PBEsol gives intermetallic SrYTl₂ [Fm3̄m] an average volume per atom of 28.9 Å³/atom.
r2SCAN+rVV10 predicts that RbBaLaBr₆ (rubidium barium lanthanum bromide) [P6̄] (nonmagnetic calculation) has an average volume per atom of 31.8 Å³/atom.
r2SCAN, of the electrons alone, at long wavelengths predicts that RbCdHfF₇ (rubidium cadmium hafnium fluoride) [Cmcm] has a refractive index of 1.491 and an optical birefringence of 0.018.
PBEsol gives intermetallic CsAuZn₂ [R3̄m] a bulk resistivity at room temperature of 23.7 uOhm cm.
Boltzmann equation in PET-MAD, on a structure that the potential relaxed and DFT didn't predicts that orthorhombic dicalcium silicide (temperature: 300) has a wave-like tunneling fraction of κL at 300 K from the Boltzmann transport equation with a machine learning potential of 11 %, a four-phonon scattering rate normalized to the total rate for heat-carrying phonons at 300 K (BTE with MLP force constants) of 7 % and a κ-weighted median phonon MFP (MLIP, BTE, 300 K) of 13.3 nm.
r2SCAN+rVV10, from the Fermi surface gives Nb₄CoP (niobium cobalt phosphide) [P4/mcc] an average plasma frequency of 2.39 eV.
r2SCAN gives Ni3Sn-type La3Al [P63/mmc] a ρ of 5.95 g cm⁻³, an energy above the lowest-energy combination of other phases of -26 meV atom⁻¹, a cohesive energy of 4.11 eV atom⁻¹ and an electronic density of states at the Fermi level N(EF) of 1.15 per eV per atom. When La3Al (P63/mmc) is measured, the density is 5.971 g/cm³ (hexagonal, X-ray density).
r2SCAN predicts that CsBiGe₂O₆ [Pm] has an E_f of -1.66 eV atom⁻¹.
r2SCAN+D4 predicts that Y₂CI₂ [P3̄m1] has a net magnetization of 0.00 Bohr magnetons per atom.
r2SCAN predicts that intermetallic ScZrRhPd [F4̄3m] has a net magnetization of 0.00 Bohr magnetons per atom.
HSE06 gives GaPH₃Cl [Cm] a theoretical smallest direct gap of 4.26 eV.
r2SCAN predicts that Ag₃PbSeI₃ [R3m] has a ρ of 6.23 g cm⁻³, an energy above the lowest-energy combination of other phases of 40 meV atom⁻¹ and a cohesive energy of 2.58 eV atom⁻¹.